Computed values

DFT-r2SCAN run on HfSe2 (space group P21/c) (remark: without LO-TO splitting) finished: maximum zone-center phonon frequency (no LO-TO splitting) = 245 1/cm
DFT-PBEsol run on InAlAsSb (space group Pmm2) (remark: without LO-TO splitting) finished: maximum zone-center phonon frequency (no LO-TO splitting) = 323 1/cm